First-principles data

We ran DFT (r2SCAN) on the ordered ZrSi0.5Ge0.5 (010) surface in #11 (3.9 Å thick layer) (remark: doubtful: it includes the strain energy of another functional's geometry) and found that its surface energy σ is 1.77 J m⁻².
We ran PBE+D3(BJ) on the (010) surface of LiC in Immm (16.9 Å film) (remark: doubtful: it includes the strain energy of another functional's geometry) and found that its surface energy σ is 1.11 J m⁻².
We ran DFT (LDA) on the SnPbSeTe (11-20) surface in #160 (6.6 Å thick layer) (remark: doubtful: it includes the strain energy of another functional's geometry) and found that its surface energy σ is 0.50 J m⁻².
We ran AM05 on the (11-20) surface of Cs2O in R-3m (10.7 Å film) and found that its surface energy σ is 0.22 J m⁻².
When the Ga4InP3As2 (11-20) surface in #160 (6.0 Å thick layer) is calculated with rev-vdW-DF2 (remark: doubtful: it includes the strain energy of another functional's geometry), the surface energy σ is 0.76 J m⁻².
We ran PET-OMAD-S (machine-learned potential) on the wurtzite InSb (11-20) surface (7.0 Å thick layer) and found that its surface energy σ is 0.39 J m⁻².
When the NiTiSi2 (100) surface in #31 (3.8 Å thick layer) is calculated with DFT (PBE), the surface energy σ is 1.44 J m⁻².
When the trirutile-type Bi2MgO6 (100) surface (9.7 Å thick layer) is calculated with DFT (LDA) (remark: doubtful: it includes the strain energy of another functional's geometry), the surface energy σ is 1.30 J m⁻².
When the In2Au3Sb (010) surface in #12 (7.9 Å thick layer) is calculated with DFT (PBEsol), the surface energy σ is 0.39 J m⁻².
When the (11-20) surface of Y3AlN4 in R-3m (8.3 Å film) is calculated with DFT (r2SCAN), the surface energy σ is 2.07 J m⁻².
When the TaTiO4 (010) surface in #65 (10.1 Å thick layer) is calculated with DFT (PBEsol), the surface energy σ is 0.60 J m⁻².
When the Ta2O5 (010) surface in #65 (6.6 Å thick layer) is calculated with optB88-vdW (remark: doubtful: it includes the strain energy of another functional's geometry), the surface energy σ is 0.93 J m⁻².